First-principles data

When the initial uptake of MoO2Br2 with no inhibitor on amorphous WO3 (a proxy for native W oxide) versus amorphous SiO2 at OH surface densities of 4.1 and 4.1 nm⁻² respectively (precursor partial pressure 10 Pa) is calculated with transition-state theory on HSE06-D3(BJ)//r2SCAN+rVV10 (no better than guessing on published processes) (remark: r2SCAN+rVV10 missed its lab check on sticking probabilities; first steps on ideal surfaces, not a film's selectivity; one patch of a glass that a learned potential made; the limits are for a further step that takes 1 s or no time; the slab has a lower form; this approach missed its lab check on selectivity), the lower limit of log10 of the uptake rate on oxidised W over that on SiO2 at 250 °C is -0.7, the lower limit of log10 of the uptake rate on oxidised W over that on SiO2 at 400 °C is -0.5, the lower limit of log10 of the uptake rate on oxidised W over that on SiO2 at 550 °C is -0.4, the upper limit of log10 of the uptake rate on oxidised W over that on SiO2 at 250 °C is 3.5, the upper limit of log10 of the uptake rate on oxidised W over that on SiO2 at 400 °C is 2.7 and the upper limit of log10 of the uptake rate on oxidised W over that on SiO2 at 550 °C is 2.3.